manganese–krypton neutral-atom pair in isolation, lowest electronic state found, relative to the separate atoms
functional: scalar-relativistic LDA
remark: not checked against measurements
interaction energy at a separation of 0.6 Å: 837.1 eV
interaction energy at a separation of 0.7 Å: 497.7 eV
interaction energy at a separation of 0.8 Å: 300.8 eV
interaction energy at a separation of 0.9 Å: 183.0 eV
interaction energy at a separation of 1 Å: 114.9 eV
interaction energy at a separation of 1.1 Å: 74.16 eV

an isolated pair of neutral Cr and Te atoms, lowest electronic state found, relative to the separate atoms
functional: scalar-relativistic Hartree-Fock
remark: not checked against measurements
interaction energy at a separation of 1.3 Å: 51.73 eV
interaction energy at a separation of 1.4 Å: 34.74 eV
interaction energy at a separation of 1.5 Å: 23.61 eV
interaction energy at a separation of 1.6 Å: 16.14 eV
interaction energy at a separation of 1.8 Å: 7.233 eV
interaction energy at a separation of 2 Å: 2.624 eV

carbon–strontium neutral-atom pair in isolation, lowest electronic state found, relative to the separate atoms
functional: scalar-relativistic Hartree-Fock
remark: not checked against measurements
interaction energy at a separation of 0.125 Å: 10668.6 eV
interaction energy at a separation of 0.15 Å: 7693.8 eV
interaction energy at a separation of 0.2 Å: 4463.8 eV
interaction energy at a separation of 0.25 Å: 2895.3 eV
interaction energy at a separation of 0.3 Å: 1968.8 eV
interaction energy at a separation of 0.35 Å: 1356.6 eV

an isolated pair of neutral Ba and W atoms, lowest electronic state found, relative to the separate atoms
functional: scalar-relativistic CCSD(T)
remark: not checked against measurements; lacks spin-orbit coupling, which matters here; less sure, as one determinant describes the pair poorly
interaction energy at a separation of 2 Å: 2.951 eV
interaction energy at a separation of 2.2 Å: 0.688 eV
interaction energy at a separation of 2.4 Å: -0.285 eV
interaction energy at a separation of 2.6 Å: -0.606 eV

gallium–ruthenium neutral-atom pair in isolation, lowest electronic state found, relative to the separate atoms
functional: scalar-relativistic Hartree-Fock
remark: not checked against measurements
interaction energy at a separation of 2.2 Å: 0.469 eV

an isolated pair of neutral Os and Bi atoms, lowest electronic state found, relative to the separate atoms
functional: scalar-relativistic MP2
remark: not checked against measurements; lacks spin-orbit coupling, which matters here
interaction energy at a separation of 2.2 Å: -1.674 eV
interaction energy at a separation of 2.4 Å: -1.569 eV

an isolated pair of neutral Li and Ar atoms, lowest electronic state found, relative to the separate atoms
functional: scalar-relativistic Hartree-Fock
remark: not checked against measurements
interaction energy at a separation of 0.05 Å: 11052.6 eV
interaction energy at a separation of 0.07 Å: 7059.8 eV
interaction energy at a separation of 0.1 Å: 4210.9 eV
interaction energy at a separation of 0.125 Å: 2975.6 eV
interaction energy at a separation of 0.15 Å: 2214.2 eV
interaction energy at a separation of 0.2 Å: 1364.0 eV

an isolated pair of neutral Xe and Au atoms, lowest electronic state found, relative to the separate atoms
functional: scalar-relativistic Hartree-Fock
remark: not checked against measurements
interaction energy at a separation of 0.9 Å: 574.3 eV
interaction energy at a separation of 1 Å: 365.9 eV
interaction energy at a separation of 1.1 Å: 234.1 eV
interaction energy at a separation of 1.2 Å: 151.1 eV
interaction energy at a separation of 1.3 Å: 98.71 eV
interaction energy at a separation of 1.4 Å: 65.22 eV

an isolated pair of neutral Sc and Ta atoms, lowest electronic state found, relative to the separate atoms
functional: scalar-relativistic CCSD(T)
remark: not checked against measurements; lacks spin-orbit coupling, which matters here; less sure, as one determinant describes the pair poorly
interaction energy at a separation of 2 Å: -0.538 eV

an isolated pair of neutral Ti and Lu atoms, lowest electronic state found, relative to the separate atoms
functional: scalar-relativistic CCSD(T)
remark: not checked against measurements
interaction energy at a separation of 1.1 Å: 81.24 eV
interaction energy at a separation of 1.2 Å: 51.95 eV
interaction energy at a separation of 1.3 Å: 33.32 eV
interaction energy at a separation of 1.4 Å: 21.24 eV
interaction energy at a separation of 1.5 Å: 13.36 eV
interaction energy at a separation of 1.6 Å: 8.194 eV

carbon–lanthanum neutral-atom pair in isolation, lowest electronic state found, relative to the separate atoms
functional: scalar-relativistic ωB97M-V
remark: not checked against measurements
interaction energy at a separation of 1.6 Å: -3.022 eV

ruthenium–xenon neutral-atom pair in isolation, lowest electronic state found, relative to the separate atoms
functional: scalar-relativistic CCSD(T)
remark: not checked against measurements; less sure, as one determinant describes the pair poorly
interaction energy at a separation of 0.7 Å: 1099.7 eV

an isolated pair of neutral Ag and Os atoms, lowest electronic state found, relative to the separate atoms
functional: scalar-relativistic Hartree-Fock
remark: not checked against measurements; lacks spin-orbit coupling, which matters here
interaction energy at a separation of 1.8 Å: 9.763 eV
interaction energy at a separation of 2 Å: 4.303 eV
interaction energy at a separation of 2.2 Å: 1.763 eV
interaction energy at a separation of 2.4 Å: 0.550 eV

an isolated pair of neutral Cu and Zr atoms, lowest electronic state found, relative to the separate atoms
functional: scalar-relativistic r2SCAN
remark: not checked against measurements; r2SCAN's free Zr atom has a configuration that isn't the lowest in CCSD(T)
interaction energy at a separation of 1.5 Å: 9.988 eV
interaction energy at a separation of 1.6 Å: 5.769 eV
interaction energy at a separation of 1.8 Å: 1.247 eV
interaction energy at a separation of 2 Å: -0.887 eV
interaction energy at a separation of 2.2 Å: -1.807 eV

sodium–lead neutral-atom pair in isolation, lowest electronic state found, relative to the separate atoms
functional: scalar-relativistic Hartree-Fock
remark: not checked against measurements; lacks spin-orbit coupling, which matters here
interaction energy at a separation of 1.5 Å: 16.45 eV
interaction energy at a separation of 1.6 Å: 11.55 eV
interaction energy at a separation of 1.8 Å: 5.727 eV
interaction energy at a separation of 2 Å: 2.645 eV
interaction energy at a separation of 2.2 Å: 0.945 eV
interaction energy at a separation of 2.4 Å: 0.021 eV

gallium–antimony neutral-atom pair in isolation, lowest electronic state found, relative to the separate atoms
functional: scalar-relativistic r2SCAN
remark: not checked against measurements
interaction energy at a separation of 2.2 Å: -1.134 eV
interaction energy at a separation of 2.4 Å: -1.678 eV

tellurium–lutetium neutral-atom pair in isolation, lowest electronic state found, relative to the separate atoms
functional: scalar-relativistic MP2
remark: not checked against measurements
interaction energy at a separation of 0.6 Å: 2138.7 eV
interaction energy at a separation of 0.7 Å: 1219.8 eV
interaction energy at a separation of 0.8 Å: 716.2 eV
interaction energy at a separation of 0.9 Å: 438.7 eV
interaction energy at a separation of 1 Å: 280.3 eV
interaction energy at a separation of 1.1 Å: 183.4 eV

beryllium–phosphorus neutral-atom pair in isolation, lowest electronic state found, relative to the separate atoms
functional: scalar-relativistic ωB97M-V
remark: not checked against measurements
interaction energy at a separation of 0.3 Å: 698.6 eV
interaction energy at a separation of 0.35 Å: 498.0 eV
interaction energy at a separation of 0.4 Å: 359.8 eV
interaction energy at a separation of 0.45 Å: 263.6 eV
interaction energy at a separation of 0.5 Å: 196.1 eV
interaction energy at a separation of 0.6 Å: 114.1 eV

single gas-phase pair of neutral Si atoms, lowest electronic state found, relative to the separate atoms
functional: scalar-relativistic PBE0
remark: not checked against measurements
interaction energy at a separation of 1.5 Å: 4.651 eV
interaction energy at a separation of 1.6 Å: 1.757 eV
interaction energy at a separation of 1.8 Å: -1.552 eV
interaction energy at a separation of 2 Å: -2.964 eV

helium–niobium neutral-atom pair in isolation, lowest electronic state found, relative to the separate atoms
functional: scalar-relativistic LDA
remark: not checked against measurements
interaction energy at a separation of 0.07 Å: 9745.6 eV
interaction energy at a separation of 0.1 Å: 5694.3 eV
interaction energy at a separation of 0.125 Å: 3944.7 eV
interaction energy at a separation of 0.15 Å: 2858.2 eV
interaction energy at a separation of 0.2 Å: 1660.7 eV
interaction energy at a separation of 0.25 Å: 1072.5 eV

lithium–yttrium neutral-atom pair in isolation, lowest electronic state found, relative to the separate atoms
functional: scalar-relativistic ωB97M-V
remark: not checked against measurements
interaction energy at a separation of 0.8 Å: 73.01 eV
interaction energy at a separation of 0.9 Å: 48.94 eV
interaction energy at a separation of 1 Å: 32.90 eV
interaction energy at a separation of 1.1 Å: 22.08 eV
interaction energy at a separation of 1.2 Å: 14.85 eV
interaction energy at a separation of 1.3 Å: 10.06 eV

magnesium–rhenium neutral-atom pair in isolation, lowest electronic state found, relative to the separate atoms
functional: scalar-relativistic PBE0
remark: not checked against measurements
interaction energy at a separation of 0.6 Å: 714.1 eV
interaction energy at a separation of 0.7 Å: 417.7 eV
interaction energy at a separation of 0.8 Å: 260.3 eV

hydrogen–potassium neutral-atom pair in isolation, lowest electronic state found, relative to the separate atoms
functional: scalar-relativistic ωB97M-V
remark: not checked against measurements
interaction energy at a separation of 0.25 Å: 335.2 eV
interaction energy at a separation of 0.3 Å: 238.8 eV
interaction energy at a separation of 0.35 Å: 174.0 eV
interaction energy at a separation of 0.4 Å: 128.4 eV
interaction energy at a separation of 0.45 Å: 95.67 eV
interaction energy at a separation of 0.5 Å: 72.08 eV

vanadium–palladium neutral-atom pair in isolation, lowest electronic state found, relative to the separate atoms
functional: scalar-relativistic PBE0
remark: not checked against measurements
interaction energy at a separation of 1.2 Å: 41.70 eV
interaction energy at a separation of 1.3 Å: 24.67 eV
interaction energy at a separation of 1.4 Å: 14.23 eV
interaction energy at a separation of 1.5 Å: 7.907 eV
interaction energy at a separation of 1.6 Å: 4.105 eV
interaction energy at a separation of 1.8 Å: 0.061 eV